compound	space group	functional	RI at 589 nm (along b)	index of refraction at 589 nm for light polarized 6° from the c-axis	n (λ = 589 nm, E nearly ⊥ bc)
Al(OH)₂At·2H₂O	C2/c, monoclinic	r2SCAN shifted to the HSE06 gap + spin-orbit coupling	1.75	1.76	1.82